Sn₂In₂Te₅ (P3m1) (P3m1 order with 36% unlike pairs) was studied in MACE-MPA-0 (machine-learned potential) (remark: doubtful: it includes the strain energy of another functional's geometry), where its energy relative to the P-3m1 ordering with 29% unlike pairs equals 2.053 meV per atom.